Calculations on NaAuS2 in P4/mbm (element: Na) with r2SCAN, harmonic yield a r2SCAN wavenumber of the lowest Γ-point optical phonon (negative when imaginary) of -32 cm⁻¹, a r2SCAN maximum zone-center phonon frequency without the nonanalytic correction of 335 cm⁻¹, a lowest wavenumber of the cell-doubling phonons calculated with r2SCAN (negative if imaginary) of -21 cm⁻¹, a max. imag. phonon freq. (r2SCAN, listed as negative, 0 if none) of -32 cm⁻¹ and a maximum phonon frequency (r2SCAN) of 352 cm⁻¹. Calculations on Ca2AgBiS4 in Cmmm (element: Ag) with r2SCAN, harmonic yield a r2SCAN wavenumber of the lowest Γ-point optical phonon (negative when imaginary) of 37 cm⁻¹, a r2SCAN maximum zone-center phonon frequency without the nonanalytic correction of 270 cm⁻¹, a lowest wavenumber of the cell-doubling phonons calculated with r2SCAN (negative if imaginary) of -19 cm⁻¹, a max. imag. phonon freq. (r2SCAN, listed as negative, 0 if none) of -19 cm⁻¹ and a maximum phonon frequency (r2SCAN) of 298 cm⁻¹. With r2SCAN, harmonic, we obtain for Tm(OH)3 in Cc a r2SCAN wavenumber of the lowest Γ-point optical phonon (negative when imaginary) of -137 cm⁻¹, a r2SCAN maximum zone-center phonon frequency without the nonanalytic correction of 3742 cm⁻¹, a lowest wavenumber of the cell-doubling phonons calculated with r2SCAN (negative if imaginary) of -148 cm⁻¹, a max. imag. phonon freq. (r2SCAN, listed as negative, 0 if none) of -148 cm⁻¹ and a maximum phonon frequency (r2SCAN) of 3748 cm⁻¹. With r2SCAN, harmonic, we obtain for YPtGe in P-6m2 a r2SCAN wavenumber of the lowest Γ-point optical phonon (negative when imaginary) of 62 cm⁻¹, a r2SCAN maximum zone-center phonon frequency without the nonanalytic correction of 211 cm⁻¹, a lowest wavenumber of the cell-doubling phonons calculated with r2SCAN (negative if imaginary) of -52 cm⁻¹, a max. imag. phonon freq. (r2SCAN, listed as negative, 0 if none) of -52 cm⁻¹ and a maximum phonon frequency (r2SCAN) of 245 cm⁻¹. Calculations on MgPd in P4/mmm with r2SCAN, harmonic yield a r2SCAN wavenumber of the lowest Γ-point optical phonon (negative when imaginary) of 235 cm⁻¹, a r2SCAN maximum zone-center phonon frequency without the nonanalytic correction of 252 cm⁻¹, a lowest wavenumber of the cell-doubling phonons calculated with r2SCAN (negative if imaginary) of 65 cm⁻¹, a max. imag. phonon freq. (r2SCAN, listed as negative, 0 if none) of 0 cm⁻¹, a maximum phonon frequency (r2SCAN) of 333 cm⁻¹ and an average phonon frequency (r2SCAN) of 183 cm⁻¹. Calculations on Y3Bi5Se12 in R3m with r2SCAN+rVV10, harmonic yield a r2SCAN wavenumber of the lowest Γ-point optical phonon (negative when imaginary) of 42 cm⁻¹, a r2SCAN maximum zone-center phonon frequency without the nonanalytic correction of 216 cm⁻¹, a lowest wavenumber of the cell-doubling phonons calculated with r2SCAN (negative if imaginary) of 17 cm⁻¹, a max. imag. phonon freq. (r2SCAN, listed as negative, 0 if none) of 0 cm⁻¹, a maximum phonon frequency (r2SCAN) of 221 cm⁻¹ and an average phonon frequency (r2SCAN) of 117 cm⁻¹. Calculations on NaNbN2 in R-3m with r2SCAN, harmonic yield a r2SCAN wavenumber of the lowest Γ-point optical phonon (negative when imaginary) of -140 cm⁻¹, a r2SCAN maximum zone-center phonon frequency without the nonanalytic correction of 661 cm⁻¹, a lowest wavenumber of the cell-doubling phonons calculated with r2SCAN (negative if imaginary) of -154 cm⁻¹, a max. imag. phonon freq. (r2SCAN, listed as negative, 0 if none) of -154 cm⁻¹ and a maximum phonon frequency (r2SCAN) of 691 cm⁻¹. With r2SCAN, harmonic, we obtain for NaSmO2 in Cccm a r2SCAN wavenumber of the lowest Γ-point optical phonon (negative when imaginary) of 57 cm⁻¹, a r2SCAN maximum zone-center phonon frequency without the nonanalytic correction of 554 cm⁻¹, a lowest wavenumber of the cell-doubling phonons calculated with r2SCAN (negative if imaginary) of 48 cm⁻¹, a max. imag. phonon freq. (r2SCAN, listed as negative, 0 if none) of 0 cm⁻¹, a maximum phonon frequency (r2SCAN) of 554 cm⁻¹ and an average phonon frequency (r2SCAN) of 261 cm⁻¹.